First-principles data

According to DFT (r2SCAN), Re$_{2}$Ag intermetallic (No. 69) has a ρ of 16.83 g cm⁻³, a mean nearest-neighbor separation of 2.619 Å, a length of lattice vector a of 2.884 Å, a lattice constant b of 4.540 Å, a length of lattice vector c of 14.47 Å and an average Re-site bond length (14 nearest neighbors) of 2.901 Å. At the HSEsol level, the barium tin titanium oxide Ba$_{2}$SnTiO$_{6}$ (No. 123) (P4/mmm starting geometry) shows a calculated minimum vertical band gap of 4.387 eV. At the RPA@r2SCAN level, the titanium tantalum carbide TiTa$_{2}$C (No. 65) shows an E$_{f}$ of -0.38 eV per atom. According to DFT-PBEsol, A15 Cr$_{3}$Rh ((001) in-plane biaxial strain of -0.5%) has an atomic volume of 11.9 Å3/atom. According to DFT (r2SCAN), MgLi$_{2}$SiTe$_{4}$ (No. 121) (remark: doubtful) has a hole effective mass m$_{h}$* harmonically averaged over directions of 1.007 m₀. According to TM, Au$_{3}$Ag$_{4}$ intermetallic (No. 71) has a density of states N(E) averaged over approximately E$_{F}$ ± 0.2 eV of 0.267 states/eV per atom. According to r2SCAN+D3(BJ), Pt3TiTeSe7 (Cm) (+0.8% biaxial strain in the (001) plane) has a density of states N(E) averaged over approximately E$_{F}$ ± 0.4 eV of 0.181 states/eV per atom, an E$_{strained}$ − E$_{unstrained}$ of 0.581 meV atom⁻¹ and a ⟨σ$_{∥}$⟩ (tension positive) of 0.601 GPa. At the HLE17 level, CSe$_{2}$ (No. 136) (3 GPa) shows a calculated minimum vertical band gap of 2.037 eV. At the DFT-PBEsol level, Ti6PdSn (R-3) shows a density of states N(E) averaged over approximately E$_{F}$ ± 0.4 eV of 1.214 states/eV per atom. According to HSE03, UCu$_{2}$P$_{2}$O$_{10}$ (No. 12) ((010) in-plane biaxial strain of +1%) has a calculated minimum vertical band gap of 3.646 eV and a maximum local spin moment of 0.785 μB. According to DFT (r2SCAN), Mg$_{4}$La$_{4}$CdHg$_{3}$In$_{4}$ (No. 215) has a calculated band gap of 0.00 eV. According to SOGGA, the titanium platinum nickel germanide Ti$_{5}$Pt$_{3}$Ni$_{2}$Ge$_{5}$ (No. 5) (15 GPa) has an atomic volume of 14.9 Å3/atom.